First-principles data

When a Ga atom (neighbours O at 1.87, 1.90, 1.94 and 2.04 Å; H at 1.70 Å; nearest metal Ga at 3.04 Å; 1.7 Å from the defect) at an O vacancy holding two H (charge 0; as two H on metals; the missing O was bonded to 2 In and 2 Ga; nearest metals Ga at 1.8 Å, In at 2.1 Å, Ga at 2.4 Å, In at 2.5 Å and In at 3.6 Å) in amorphous InGaZnO₄ quenched at 270 K/ps is calculated with HSE06 on r²SCAN geometries (remark: such values missed their lab check; a learned potential made the glass), the ⁷¹Ga NMR quadrupolar coupling parameter C_Q is 15.3 MHz and the quadrupolar asymmetry parameter ηQ is 0.59.